DFT results

rev-vdW-DF2 predicts that SiH2CH2CHCH2(ads) on NiSi2(111) with Si termination has a shortest C-Si distance (adsorbate C, surface Si) of 1.95 angstrom, a shortest adsorbate-surface Si-Si bond length of 2.35 angstrom, a d_max(C-C) within the adsorbate of 1.57 angstrom, an intramolecular C–Si bond length of the adsorbed species of 1.91 angstrom and an intramolecular Si–H bond length of the adsorbed species of 1.50 angstrom. rev-vdW-DF2 gives C/NiSi(111) (Ni/Si termination, Si precoverage 7.8 nm⁻²) (1.16 nm² cell) (remark: the surface itself rearranges) a shortest C-Si distance (adsorbate C, surface Si) of 1.88 angstrom. rev-vdW-DF2 predicts that CH3C(CH)NCCH3 adsorbed on Si-terminated CoSi2(111) has a shortest C-Si distance (adsorbate C, surface Si) of 1.93 angstrom, a shortest C-Co distance (adsorbate C, surface Co) of 2.05 angstrom, a shortest N-Si distance (adsorbate N, surface Si) of 1.84 angstrom, a d_max(C-C) within the adsorbate of 1.51 angstrom and a largest C-N bond length inside the adsorbate of 1.47 angstrom. rev-vdW-DF2 gives the C2H2 adsorbate on a Sc/Si-terminated ScSi(010) slab (bulk axes c < a < b) (remark: the program warned about an electronic state) a shortest C-Si distance (adsorbate C, surface Si) of 1.93 angstrom, a shortest C-Sc distance (adsorbate C, surface Sc) of 2.36 angstrom, an intramolecular C–H bond length of the adsorbed species of 1.10 angstrom and a C–C bond distance in the adsorbate of 1.45 angstrom. rev-vdW-DF2 gives ring-C6 adsorbed on Co/Si-terminated CoSi(100) (ring-C6: a ring of bare carbon atoms) (remark: the surface itself rearranges) a shortest C-Si distance (adsorbate C, surface Si) of 1.87 angstrom, a shortest C-Co distance (adsorbate C, surface Co) of 1.84 angstrom and a d_max(C-C) within the adsorbate of 1.46 angstrom. rev-vdW-DF2 gives CNH(ads) on TaSi2(10-12) with Si termination a shortest C-Si distance (adsorbate C, surface Si) of 1.85 angstrom, a shortest C-Ta distance (adsorbate C, surface Ta) of 2.29 angstrom, a shortest N-Si distance (adsorbate N, surface Si) of 1.87 angstrom, a shortest N-Ta distance (adsorbate N, surface Ta) of 2.33 angstrom, an intramolecular C–N bond length of the adsorbed species of 1.41 angstrom and an intramolecular N–H bond length of the adsorbed species of 1.03 angstrom. rev-vdW-DF2 gives EtCpH adsorbed on Si-terminated IrSi(011) (axes b < a < c) (EtCpH: 1-ethylcyclopentadiene) a shortest C-Si distance (adsorbate C, surface Si) of 1.91 angstrom, a shortest C-Ir distance (adsorbate C, surface Ir) of 2.34 angstrom and a d_max(C-C) within the adsorbate of 1.56 angstrom. rev-vdW-DF2 gives cyclo[CH2CH2CHCHCH] adsorbed on Mo/Si-terminated tetragonal MoSi2(110) a shortest C-Si distance (adsorbate C, surface Si) of 1.96 angstrom, a shortest C-Mo distance (adsorbate C, surface Mo) of 2.21 angstrom, a shortest H-Mo distance (adsorbate H, surface Mo) of 2.17 angstrom, a d_max(C-C) within the adsorbate of 1.55 angstrom and an intramolecular C–H bond length of the adsorbed species of 1.14 angstrom. rev-vdW-DF2 gives CH2CHCHC adsorbed on Si-terminated C54-TiSi2(111) (remark: the surface itself rearranges) a shortest C-Si distance (adsorbate C, surface Si) of 1.83 angstrom, a shortest C-Ti distance (adsorbate C, surface Ti) of 2.23 angstrom, a d_max(C-C) within the adsorbate of 1.50 angstrom and a largest C-H bond length inside the adsorbate of 1.11 angstrom. rev-vdW-DF2 gives C2/RhSi(011) (MnP-type, Si-terminated, axes b < a < c) a shortest C-Si distance (adsorbate C, surface Si) of 1.79 angstrom, a shortest C-Rh distance (adsorbate C, surface Rh) of 2.28 angstrom and a C–C bond distance in the adsorbate of 1.30 angstrom. rev-vdW-DF2 gives CHC(ads) on NbSi2(10-12) with Si termination a shortest C-Si distance (adsorbate C, surface Si) of 1.87 angstrom, a shortest C-Nb distance (adsorbate C, surface Nb) of 2.33 angstrom, a C–C bond distance in the adsorbate of 1.42 angstrom and an intramolecular C–H bond length of the adsorbed species of 1.10 angstrom. rev-vdW-DF2 gives star-C4 adsorbed on Si-terminated tetragonal WSi2(112) (star-C4: three bare carbon atoms around a fourth) (remark: the surface itself rearranges) a shortest C-Si distance (adsorbate C, surface Si) of 1.86 angstrom, a shortest C-W distance (adsorbate C, surface W) of 2.15 angstrom and a d_max(C-C) within the adsorbate of 1.50 angstrom. rev-vdW-DF2 gives the CH3CHCHC adsorbate on the Si termination of HfSi(210) (axis convention b < c < a) a shortest C-Si distance (adsorbate C, surface Si) of 1.89 angstrom, a shortest C-Hf distance (adsorbate C, surface Hf) of 2.20 angstrom, a d_max(C-C) within the adsorbate of 1.50 angstrom and an intramolecular C–H bond length of the adsorbed species of 1.10 angstrom. r2SCAN+rVV10 gives phenol adsorbed on bare Si(100), with buckled dimers (p(2×2)) (coverage 0.85 per nm², intact) a shortest adsorbate–surface C–Si distance of 1.95 angstrom and a largest change in C–C bond distance upon adsorption of 0.111 angstrom. rev-vdW-DF2 predicts that CH3CH2CHC adsorbed on Si-terminated ZrSi2(021) (axes c < a < b) has a shortest C-Si distance (adsorbate C, surface Si) of 1.85 angstrom, a shortest C-Zr distance (adsorbate C, surface Zr) of 2.33 angstrom and a d_max(C-C) within the adsorbate of 1.53 angstrom. rev-vdW-DF2 gives CH2CHCH(ads) on Mo5Si3(110) with Si termination a shortest C-Si distance (adsorbate C, surface Si) of 1.86 angstrom, a shortest C-Mo distance (adsorbate C, surface Mo) of 2.42 angstrom, a largest C-H bond length inside the adsorbate of 1.10 angstrom and a d_max(C-C) within the adsorbate of 1.50 angstrom.